DFT results

Calculations on Ge substituting for Mg in MgAl2O4 (Cmcm) (1 in 6) with TPSS (remark: doubtful: it includes the strain energy of another functional's geometry) yield a substitutional energy of 5.01 eV.

With HSE06 hybrid DFT, we obtain for a Mg$_{\mathrm{In}}$ center (site 2 of 2) in In$_4$AlSb$_5$ (F222, No. 22) (1 out of 12) a substitutional energy of 0.38 eV.

Calculations on a Sn$_{\mathrm{V}}$ center in Mg$_3$V$_2$O$_8$ (R$\bar{3}$m, No. 166) (1 out of 4) with DFT (PBEsol) yield a substitutional energy of 5.85 eV.

With r2SCAN+rVV10, we obtain for a Sc$_{\mathrm{Ni}}$ center in Ni$_2$B (I4/mcm, No. 140) (1 out of 16) a substitutional energy of -0.10 eV.

Calculations on a Ga$_{\mathrm{Zn}}$ center in spinel Sc$_2$ZnO$_4$ (1 out of 4) with r2SCAN+D3(BJ)-ATM yield a substitutional energy of 1.14 eV.

Calculations on a Si$_{\mathrm{C}}$ center (site 4 of 4) in Ta$_7$NbC$_8$ (P2/m, No. 10) (1 out of 16) with HSE06 hybrid DFT yield a substitutional energy of 3.94 eV.

Calculations on a Zn$_{\mathrm{Hg}}$ center in HHgOF (P2$_1$2$_1$2$_1$, No. 19) (1 out of 8) with r2SCAN+rVV10 yield a substitutional energy of -2.61 eV.

With DFT (PBEsol), we obtain for Cd substituting for In in InAlSb2 (R3m) (under -1% of biaxial strain in the (0001) plane ({111} on the underlying cubic axes), 1 in 7) (remark: doubtful) a substitutional energy of 0.39 eV.

With SCAN+rVV10, we obtain for an As$_{\mathrm{S}}$ center (next to 1 Ag, 2 Y and 1 Zr) in YAgZrS$_4$ (Imma, No. 74) (1 out of 16) (remark: doubtful: it includes the strain energy of another functional's geometry) a substitutional energy of 3.15 eV.

Calculations on a Pd$_{\mathrm{Cu}}$ center in BaNiCu$_2$ (R$\bar{3}$m, No. 166) (1 out of 16) with r2SCAN meta-GGA yield a substitutional energy of -0.75 eV.

Calculations on an As$_{\mathrm{Te}}$ center (site 4 of 4) in a sheet of ZrTiSe$_2$Te$_2$ (1 out of 12) with PET-OMAD-S (machine-learned potential) yield a substitutional energy of 0.98 eV.

Calculations on Hg substituting for Ag in Rb3KAg2P2 (Pm) (1 in 8) with HSE06 hybrid DFT yield a substitutional energy of 0.87 eV.

Calculations on a Se$_{\mathrm{Te}}$ center (site 1 of 3) in a sheet of Ta$_2$Te$_3$ (1 out of 18) with DFT (PBEsol) yield a substitutional energy of -0.67 eV.

Calculations on a Hf$_{\mathrm{Ti}}$ center in TiV (P4/nmm, No. 129) (1 out of 16) with r2SCAN+SOC yield a substitutional energy of 0.14 eV.

With r2SCAN+SOC, we obtain for a Ca$_{\mathrm{Sr}}$ center in orthorhombic SrCuO$_2$ (1 out of 8) (remark: doubtful: it includes the strain energy of another functional's geometry) a substitutional energy of -0.06 eV.

Calculations on a vanadium-on-silicon substitution in Si$_2$CN$_4$ (Pc, No. 7) (1 out of 8) with SCAN (remark: doubtful: it includes the strain energy of another functional's geometry) yield a substitutional energy of 1.65 eV.

With PET-OMAD-S (machine-learned potential), we obtain for a Sb$_{\mathrm{Cu}}$ center in Heusler TiCu$_2$Al (1 out of 16) a substitutional energy of 2.01 eV.

Calculations on a Ru$_{\mathrm{Ni}}$ center in CuAl2-type Ta$_2$Ni (1 out of 8) with DFT (PBEsol) yield a substitutional energy of 0.30 eV.

With r2SCAN-L, we obtain for a Ga$_{\mathrm{Sb}}$ center in Hf$_2$Ti$_2$BiSb (I4mm, No. 107) (1 out of 5) (remark: doubtful: it includes the strain energy of another functional's geometry) a substitutional energy of -0.02 eV.

Calculations on an Ag$_{\mathrm{Pd}}$ center in Heusler TiPd$_2$Sn (1 out of 16) with r2SCAN+rVV10 yield a substitutional energy of 1.34 eV.

With vdW-DF-cx, we obtain for a Pb$_{\mathrm{Ge}}$ center (site 2 of 2) in SnGeTe$_2$ (Pm, No. 6) (1 out of 8) (remark: doubtful: it includes the strain energy of another functional's geometry) a substitutional energy of -0.52 eV.

Calculations on a Ge$_{\mathrm{Al}}$ center (site 4 of 4) in CaMg$_3$Al$_8$ (P3m1, No. 156) (1 out of 24) with DFT (PBEsol) yield a substitutional energy of -0.13 eV.

Calculations on P substituting for S (site 3 of 4) in Pb7SnS8 (P4/mmm) (1 in 16) with AM05 (remark: doubtful: it includes the strain energy of another functional's geometry) yield a substitutional energy of 1.57 eV.

With HSE06 hybrid DFT, we obtain for a Mn$_{\mathrm{Bi}}$ center in Bi$_2$O$_2$Te (I4/mmm, No. 139) (1 out of 10) (remark: doubtful: the cell isn't fully relaxed) a substitutional energy of -0.92 eV.